Simulation summary

| Crystal | Space group | Case | Theory | Result |
|---|---|---|---|---|
| CsYbS2 | No. 194 | for T = 300 K | r²SCAN+rVV10 | cubic forces at classical thermal displacements percent of harmonic 21; four phonon percent of heat carrying phonons scattering 23; tunnelling percent of conductivity 1 |
| MgGa2O4 | R3m | - | r2SCAN | strongest infrared line 376 cm-1; strongest infrared line's intensity 1556 km/mol; total infrared intensity 4414 km/mol; highest polar longitudinal frequency 729 cm-1 |